Formula, Method, Remark, Conduction offset (film less substrate) [eV]
Pm-3m TlCl(100) on I4mm BaSrTi2O6(110) [perovskite (100)], r2SCAN+rVV10 with HSE06 band edges, this method missed its lab check, 0.02
F-43m SiGe(110) on F-43m GaP(110), r2SCAN+rVV10, not checked against measurements, -0.33
Pnma BaCl2(001)/F-43m InSb(111)A interface, r2SCAN+rVV10 with HSE06 band edges, this method missed its lab check, 2.66
P6_3/mmc InGaO3(11-20)/Fm-3m PbS(100) interface, r2SCAN+rVV10 with HSE06 band edges, -, 0.55
I4_1/amd ZrSiO4(100)/I4/mmm Bi2O2Se(101) interface, r2SCAN+rVV10 with HSE06 band edges, -, 1.27
Fm-3m PbSe(100)/I-42d CuPN2(101) interface, r2SCAN+rVV10 with HSE06 band edges, this method missed its lab check, -1.62
P2_1/m V2O5(001)/P6_3/mmc K3Bi(0001) interface, r2SCAN+rVV10 with HSE06 band edges, this method missed its lab check, 0.10
Cmc2_1 Bi2GeO5(100)/Pnma CaMnO3(010) interface, r2SCAN+rVV10 with HSE06 band edges, this method missed its lab check, 1.89
Fm-3m BaSe(100)/Fm-3m PbSe(100) interface, r2SCAN+rVV10 with HSE06 band edges, this method missed its lab check, 1.31
I4/mmm Ba2PbO4(001)/R-3m GeSb2Te4(0001) interface, r2SCAN+rVV10 with HSE06 band edges, this method missed its lab check, 0.59
Pnma Sb2S3(100)/Pnma Bi2S3(100) interface, r2SCAN+rVV10 with HSE06 band edges, this method missed its lab check, 0.64
Pm-3m Ca3BiN(110)/Pbam PbZrO3(100) interface, r2SCAN+rVV10 with HSE06 band edges, this method missed its lab check, -0.02
"F-43m ZnS(110) on F-43m SiGe(110), fit 2", r2SCAN+rVV10, this method missed its lab check, 0.22
F-43m SiGe(110)/I-42d CuGaSe2(110) interface, HSE06 hybrid DFT, not checked against measurements, 0.33
F-43m BN(100)/I4mm Pb2ZrTiO6(110) [perovskite (100)] interface, r2SCAN+rVV10 with HSE06 band edges, this method missed its lab check, 3.56
P2_1/c Ag2SiS3(001)/F-43m InSb(100) interface, r2SCAN+rVV10 with HSE06 band edges, this method missed its lab check, 0.74
C2/m Ga2O3(100)/Pm-3m CsPbBr3(100) interface, r2SCAN+rVV10 with HSE06 band edges, this method missed its lab check, 0.43
Fm-3m PbSe(111) on Immm Li2PdO2(001), r2SCAN+rVV10 with HSE06 band edges, this method missed its lab check, -1.67
R-3m GeSb2Te4(0001)/Fm-3m CaF2(111) interface, r2SCAN+rVV10 with HSE06 band edges, this method missed its lab check, -4.27
Pna2_1 BiInO3(100)/Amm2 BaTiO3(010) interface, r2SCAN+rVV10 with HSE06 band edges, -, 0.50
Fm-3m PbSe(110)/F-43m GaN(110) interface, r2SCAN+rVV10 with HSE06 band edges, this method missed its lab check, -1.28
P213 RuSi(100) on Pnma PbBr2(100), r2SCAN+rVV10 with HSE06 band edges, this method missed its lab check, -0.13
I4/mmm Bi2O2Se(101) on Imma Zn2SnO4(001) [spinel (100)], r2SCAN+rVV10 with HSE06 band edges, -, -0.62
R-3m NaYS2(0001) on P-3m1 CaMg2Bi2(0001), r2SCAN+rVV10 with HSE06 band edges, this method missed its lab check, -0.13
R-3m Bi2GeTe4(0001)/R-3m SrUO4(01-12) interface, r2SCAN+rVV10 with HSE06 band edges, this method missed its lab check, -1.51
Pnma CaTiO3(100)/Fm-3m PbS(110) interface, r2SCAN+rVV10 with HSE06 band edges, this method missed its lab check, 0.53
Pnma SnS(100) on C2/m CuNbO3(021), r2SCAN+rVV10 with HSE06 band edges, this method missed its lab check, -0.04
Cmcm Ta3N5(110)/P4/nmm BiOF(001) interface, r2SCAN+rVV10 with HSE06 band edges, this method missed its lab check, 0.47
I4/mcm KN3(001) on Fm-3m PbSe(100), r2SCAN+rVV10 with HSE06 band edges, this method missed its lab check, 2.86
Fm-3m PbS(100)/Fm-3m MgO(100) interface, r2SCAN+rVV10 with HSE06 band edges, this method missed its lab check, -4.64
P-3m1 TiS2(0001)/I4/mmm Bi2O2Te(112) interface, r2SCAN+rVV10 with HSE06 band edges, -, 0.36
I4/mcm TlInSe2(110)/I4_1/amd ZrSiO4(100) interface, r2SCAN+rVV10 with HSE06 band edges, this method missed its lab check, -1.11